Simulation summary

Calculations on tetragonal Mn$_2$CoAl$_3$ in P4/mmm, tetragonal (-1.5% biaxial strain in the (001) plane) with r²SCAN-L yield an electronic density of states near the Fermi level (within about 0.2 eV) of 0.403 states/eV per atom, a spin polarization near E$_F$ of -21.32 % and a highest spin moment of any atom of 2.455 Bohr magnetons.
With DFT-LDA, we obtain for trigonal LaAu$_2$CdGa$_2$ in P$\bar{3}$m1, trigonal an electronic density of states near the Fermi level (within about 0.2 eV) of 0.517 states/eV per atom.
Calculations on cubic Mn$_3$Ni in Pm$\bar{3}$n, cubic with DFT (PBEsol) yield an electronic density of states near the Fermi level (within about 0.2 eV) of 1.337 states/eV per atom.
Calculations on tetragonal FeIr$_4$Cd$_3$ in P4/mmm, tetragonal with r²SCAN+rVV10 yield an electronic density of states near the Fermi level (within about 0.2 eV) of 0.598 states/eV per atom, a spin polarization near E$_F$ of -6.36 % and a highest spin moment of any atom of 3.469 Bohr magnetons.
Calculations on Y2Pt2In in P4/mbm (+1.5% biaxial strain in the (001) plane) with r²SCAN+SOC (remark: doubtful) yield an electronic density of states near the Fermi level (within about 0.2 eV) of 0.476 states/eV per atom and an energy difference ΔE with respect to the unstrained lattice of 4.718 meV/atom.
With hybrid DFT (HSE06), we obtain for In6Al2O in Fm-3m an electronic density of states near the Fermi level (within about 0.2 eV) of 0.368 states/eV per atom.
Calculations on hexagonal RhRu$_6$Pt in P$\bar{6}$m2, hexagonal (on the lattice of RhCo6Pt) with PBEsol+SOC yield an electronic density of states near the Fermi level (within about 0.2 eV) of 0.787 states/eV per atom.
Calculations on tetragonal Ru$_3$ZnSi$_2$ in P4/mmm, tetragonal (at 12 GPa) with LAK yield an electronic density of states near the Fermi level (within about 0.2 eV) of 0.541 states/eV per atom.
Calculations on cubic PtAg$_3$ in Pm$\bar{3}$m, cubic (at 12 GPa) with TPSS (remark: doubtful: the k-mesh, or the interpolation on it, may be too coarse) yield an electronic density of states near the Fermi level (within about 0.2 eV) of 0.298 states/eV per atom and a mean Fermi speed of 8.220 10⁵ m/s.
Calculations on monoclinic AuPSe$_2$ in Pm, monoclinic with PBEsol+D3(BJ) yield an electronic density of states near the Fermi level (within about 0.2 eV) of 0.137 states/eV per atom.
Calculations on orthorhombic FeCo$_3$Ni$_2$ in Cmmm, orthorhombic with DFT (PBEsol) yield an electronic density of states near the Fermi level (within about 0.2 eV) of 1.081 states/eV per atom, a spin polarization near E$_F$ of -70.18 %, a VRH shear modulus G of 108.5 GPa, a modulus of elasticity (Hill average) of 281.3 GPa, a highest spin moment of any atom of 2.576 Bohr magnetons and a Poisson's ratio (Voigt–Reuss–Hill average) of 0.296.
With DFT-LDA, we obtain for orthorhombic La$_2$Pt$_3$Ag$_3$ in Amm2, orthorhombic (on the lattice of La2Pt3Hg3) an electronic density of states near the Fermi level (within about 0.2 eV) of 0.503 states/eV per atom.
With HSE03+SOC, we obtain for tetragonal Au$_5$Zn$_3$ in P4/mmm, tetragonal (+0.5% biaxial strain in the (001) plane) an electronic density of states near the Fermi level (within about 0.2 eV) of 0.194 states/eV per atom.
With hybrid DFT (HSE06), we obtain for cubic Hf$_3$GaC in Pm$\bar{3}$m, cubic an electronic density of states near the Fermi level (within about 0.2 eV) of 0.358 states/eV per atom.
Calculations on RuCo5Cu2 in P-6m2 (+3.38% shear strain between [11-20] and [0001]) with v2-sregTM yield an electronic density of states near the Fermi level (within about 0.2 eV) of 0.910 states/eV per atom, a spin polarization near E$_F$ of -47.18 % and a highest spin moment of any atom of 1.708 Bohr magnetons.
With HSE12, we obtain for tetragonal CaCuZnGe$_2$ in I$\bar{4}$m2, tetragonal an electronic density of states near the Fermi level (within about 0.2 eV) of 0.149 states/eV per atom, a VRH shear modulus G of 49.13 GPa, a modulus of elasticity (Hill average) of 120.7 GPa, an elastic modulus C$_{11}$ of 140.0 GPa, an elastic modulus C$_{12}$ of 29.14 GPa and an elastic modulus C$_{13}$ of 44.77 GPa.